DFT results

Q: What does TASK give for Ga2 Mg1 N4 Sn1 (space group Pmn2_1)?
A: The excess of the minimum direct energy gap over Eg (DFT, TASK functional) is 0.00 eV.

Q: What does r2SCAN meta-GGA give for Sr6Nb2O11 (space group P1)?
A: The net spin moment is 0.00 μB per atom.

Task: estimate the G0W0 from r2SCAN (with r2SCAN's spin-orbit coupling added) result for Sr3Ga3SbSi2O14 (space group P321).
Answer: smallest direct bandgap in single-shot GW (G₀W₀) with spin–orbit effects 6.63 eV and calculated G₀W₀+SOC gap difference Eg(direct) − Eg(fundamental) 0.09 eV

Task: estimate the r2SCAN+DMFT at 600 K with J = 1.2 eV result for Ba3Ir2O9 (space group R-3c) (j: 1.2, double counting: following, kelvin: 600).
Answer: share of the density of states projected onto magnetic ions at the poorer gap edge in dynamical mean-field theory (0 if there is no gap or a wide band sets it) 36 %

Task: estimate the r2SCAN, from the Fermi surface result for cubic Laves phase ScIr2.
Answer: average plasma frequency 2.79 eV

Task: estimate the Boltzmann equation in r2SCAN, with In's mass set to 45 result for ScInS3 (space group I41/amd) (temperature: 300, grain: 50, mass of: In, mass: 45.0).
Answer: wave-like tunneling fraction of the lattice thermal conductivity at 300 K from the Boltzmann transport equation in r2SCAN with the mass of one element altered 9.09 %, four-phonon contribution to the total scattering rate of heat-carrying phonons at 300 K with one element's mass modified (BTE, r2SCAN) 6.1 %, mean free path Λ50 at which the normalized cumulative κ_lat reaches 0.5 (r²SCAN BTE, one element's mass modified, T = 300 K) 95.5 nm, κL along a at 300 K (BTE, r2SCAN, one element's mass modified) 4.52 W m⁻¹ K⁻¹, b-axis lattice thermal conductivity at 300 K (BTE, r2SCAN) with the atomic mass of one element changed 4.52 W m⁻¹ K⁻¹ and lattice thermal conductivity along the c axis at 300 K (BTE, r2SCAN, one element's mass modified) 4.00 W m⁻¹ K⁻¹

Q: What does r2SCAN+U+rVV10 give for In2 O7 V2 (space group Fd-3m)?
A: The modulus of rigidity is 70 GPa and the Young's modulus E is 190 GPa.

Task: estimate the the Bethe-Salpeter equation for an X-ray absorption spectrum (on r2SCAN's bands) result for Ca2 O8 Sn3 (space group C2/m) (remark: at one of O's 3 sites).
Answer: σ_abs at the first O K-edge XAS peak (BSE) 1.50 Mb

Q: What does r2SCAN meta-GGA give for the (111) surface of B2 ScPt (space group Pm-3m)?
A: The surface energy σ is 1.46 J m-2.

Task: estimate the r2SCAN+rVV10 result for In4Se3 (space group Pnnm) (gap: HSE06, wavelength: 589, thickness: 500).
Answer: calculated Kane energy EP of the lowest direct interband transition 1.80 eV

Q: What does r2SCAN+U give for SrFeTeO6 (space group C2)?
A: The crystal density is 4.93 g/cm3 and the signed distance to the hull of all other phases (positive above) is 17 meV/atom.

Task: estimate the G0W0 with the Bethe-Salpeter equation (from r2SCAN) result for Li2SeO4 (space group P21/c) (remark: estimated for the indirect exciton, with the direct one at 3.97 eV).
Answer: calculated Eg^opt (G0W0+BSE) 3.80 eV

Task: estimate the AMSET without the carriers' screening of phonons (r2SCAN's bands fitted to HSE06's, with spin-orbit coupling) result for Ag1 Ga1 S1 Se1 (space group Cc).
Answer: electron mobility at 600 K (AMSET) 130 cm²/Vs, maximum n-type power factor at 600 K (AMSET) 4.7 μW/(cm K²), n-type Seebeck coefficient S (10¹⁹ cm⁻³, 600 K, AMSET) -170 μV/K, ZT at optimal n-type doping (T = 600 K, assumed κL) 0.23, AMSET-calculated n-type mobility at 600 K along the axis with the second-highest mobility 125 cm²/Vs and intrinsic electron–polar-phonon scattering rate at 600 K 71.7 per ps

Task: estimate the HSE06 hybrid DFT result for ZnCN2 (space group I-42d) (temperature: 300).
Answer: lattice thermal cond. κ_latt ∥ c (T = 300 K, HSE06, Boltzmann eq.) 8.00 W m⁻¹ K⁻¹

Task: estimate the HSE06 hybrid DFT result for pyrochlore La2Sn2O7.
Answer: calculated bandgap 4.40 eV
In experiments on it, the band gap is 4.3 eV (pyrochlore).

Task: estimate the r2SCAN meta-GGA result for the (41-50) surface of Ba3CaGa3 (space group P63/mmc).
Answer: electron work function 2.30 eV